Simulation summary

wurtzite GaN, nearest-neighbor P_N–Mg_Ga pair, charge 0, spin 1/2, about C3v symmetry, nucleus: Ga with 4 N at 1.94 to 1.95 Å, 4.6 Å from the atom with the most spin, mean of 6 alike | r2SCAN on HSE06 geometries | e²qQ/h for ⁶⁹Ga: 2.57 MHz | local spin population from Voronoi analysis: 0.001 electrons
excess Rh atom in borophosphosilicate glass with B/Si = 3/14 and P/Si = 2/14, charge state q = 0, lowest-energy site per supercell, averaged over supercells | r2SCAN+rVV10 on r2SCAN geometries (remark: not checked against measurements; the glass is a bond-switching model) | dissolution energy relative to bulk Rh: 3.32 eV | solution energy relative to an isolated Rh atom: -2.47 eV
bare Ge(100) p(2×2) surface with tilted dimers, S atom (bonded to 2 C) of intact adsorbed thiophene, coverage 0.78 × 10¹⁴ cm⁻² | r2SCAN ΔSCF on r2SCAN+rVV10 geometries (remark: its lab check passed, but had no case like this; less sure, as electrons probably drifted into a level that the hole pulls down) | binding energy Eb of the sulfur 2p3/2 level with respect to the vacuum level of the surface without adsorbates (calibrated to one measured line): 167.47 eV
clean AlN(000-1)-(2×2) with Al adatoms, neutral Sc atom on Al's site, 1.00 nm² supercell | RPBE//r2SCAN+rVV10 (remark: r2SCAN+rVV10 missed its lab check) | energy change on moving the atom from the sixth atomic layer into an adatom's place, negative if favourable: -1.99 eV | segregation energy from the sixth atomic layer to the second atomic layer, negative if favourable: -1.34 eV | E_seg(6→4), negative = favourable: -0.03 eV
In replacing one Si atom near the interface of the HfO2/Si(001) stack after H addition, 3.0 Å inside the Si from interface 1, where its top (001) surface meets HfO2 | HSE06 (remark: one site in one model; its depth differs with its charge; not checked against measurements) | defect binding energy (positive if binding is favorable) relative to H_i placed 7.9 Å inside the Si, with the Fermi energy at the VBM of Si: 2.04 eV | Eb (relative to H_i at 7.9 Å depth in Si, EF = EV + Eg/2 of Si, positive if bound): 2.18 eV | BE vs. interstitial H at depth 7.9 Å in Si (EF at Si CB edge, positive = bound): 1.54 eV
rutile TiO2 supercell (16 formula units) with 1 La and 1 V substituting for Ti atoms, stress-free P1 structure, lowest-energy arrangement identified | HSE06 on r2SCAN+rVV10 geometries (remark: not checked against measurements; the rutile cell is partly reconstructed; the rutile cell can't hold a distortion that may lower it) | theoretical electronic band gap: 3.24 eV
2H-MoS2 (space group P63/mmc), F on S's site next to Se on S's site, 2H polytype, at the measured lattice, charge +1, atom: Se with 3 Mo at 2.51 to 2.53 Å, 6 S at 3.15 to 3.24 Å and 1 F at 3.18 Å, part of the defect | r2SCAN | QTAIM atomic charge of Se in the ground state: -0.40 e
β-SiC, Cu_Si, charge state -1, 2 unpaired electrons, free-carrier scattering neglected, defect concentration 1 × 10²⁰ cm⁻³ | HSE06 (partly with r2SCAN force constants) + T-matrix and Boltzmann transport (remark: the same calculation in r2SCAN missed its lab check on dopants that give free carriers; the defect's scattering is probably a little low; leaves out scattering by the defect's spin or reorientation; rough, as its electronic state depends on the k-points) | average phonon-defect scattering rate at 2 THz due to force-constant changes only: 7.3 ns⁻¹ | average phonon-defect scattering rate at 3 THz due to force-constant changes only: 86 ns⁻¹ | average phonon-defect scattering rate at 4 THz due to force-constant changes only: 570 ns⁻¹ | average phonon-defect scattering rate at 6 THz due to force-constant changes only: 180 ns⁻¹ | average phonon-defect scattering rate at 8 THz due to force-constant changes only: 170 ns⁻¹ | average phonon-defect scattering rate at 12 THz due to force-constant changes only: 110 ns⁻¹
gaseous AlMe3(SMe2), name: (dimethyl sulfide)trimethylaluminium | G0W0@ωB97X-D3(BJ)//ωB97X-D3(BJ) (remark: not checked against measurements) | electron binding energy of occupied level 8, numbered downward from the highest with degenerate levels taken together: 15.6 eV | electron binding energy of occupied level 9, numbered downward from the highest with degenerate levels taken together: 16.2 eV | electron binding energy of occupied level 10, numbered downward from the highest with degenerate levels taken together: 20.6 eV | electron binding energy of occupied level 11, numbered downward from the highest with degenerate levels taken together: 21.1 eV | electron binding energy of occupied level 12, numbered downward from the highest with degenerate levels taken together: 23.7 eV | electron binding energy of occupied level 13, numbered downward from the highest with degenerate levels taken together: 26.0 eV
initially bare Pd(100), after adsorbing 3.3 Cl per nm², reaction 1/2 Cl2(g) → Cl(surface), 1.21 nm² cell | RPBE//r2SCAN+rVV10 (remark: r2SCAN+rVV10 missed its lab check; its electronic state is in doubt; r2SCAN+rVV10's magnetism here may be an artefact) | mean energy of reaction for building up this coverage from zero: -1.51 eV | average reaction energy from 0.8 per nm² to this coverage: -1.50 eV
amorphous indium gallium oxide with an atomic In:Ga ratio of 1:1, Ga atom (with a share of the trapped electrons; neighbours O at 1.85, 1.87 and 1.94 Å; nearest metal Ga at 2.45 Å; 1.4 Å from the defect) at an O vacancy (charge 0; the missing O was bonded to 3 Ga; nearest metals Ga at 1.4 Å, Ga at 1.9 Å, Ga at 2.3 Å, In at 3.4 Å and Ga at 3.7 Å) | LAK ΔSCF on r2SCAN geometries (remark: not checked against measurements; a learned potential made the glass) | Ga 2p core-level binding energy shift relative to the Ga average in the defect-free film: -0.83 eV
dissociation of adsorbed Ni(CH2CHCH2)2 into adsorbed Ni(CH2CHCH2)(CH2CCH2) and adsorbed H on Ni-terminated δ-Ni2Si(100), axes ordered b < a < c, at a CH3 precoverage of 6.7 nm⁻², supercell area of 1.05 nm² | RPBE//rev-vdW-DF2 (remark: the layer rearranges into a higher form than its reference, and a lower one may exist; it binds differently on the clean surface) | transition-state energy relative to that on the clean surface, both referenced to the gas phase: 2.41 eV